First-principles data

r²SCAN+rVV10 gives Al(tBu)3 adsorbed on α-cristobalite SiO2(101) with 4.9 single silanols per nm² (0.61 intact molecules per nm²) (remark: this method missed its lab check) an adsorption energy (negative if bound) of -1.57 eV.

rev-vdW-DF2//r²SCAN+rVV10 predicts that tBuNH2 adsorbed on hydroxylated monoclinic HfO2(-111), with 2.3 terminal OH and 2.3 bridging OH per nm² (coverage 0.76 per nm², intact) (remark: not checked against measurements) has an adsorption energy (negative if bound) of -1.38 eV.

HSE06-D3//r²SCAN+rVV10 gives BH3(ads) on surface-fluorinated α-phase Al2O3(0001) with 15.3 bridging F per 100 Å² (0.73 intact molecules per nm²) (remark: not checked against measurements; counts from the monomer, though the vapour can be largely dimers) an adsorption energy (negative if bound) of -0.21 eV.

rev-vdW-DF2//r²SCAN+rVV10 predicts that N* on clean Cu2O(111) (0.81 adsorbates per nm²) (remark: not checked against measurements; distant slab atoms move, so it may depend on the cell's size; the surface is metastable, as it has a lower form) has an adsorption energy (negative if bound) of -2.82 eV and a binding energy relative to ½ N2 (negative = more stable than ½ N2) of 2.33 eV.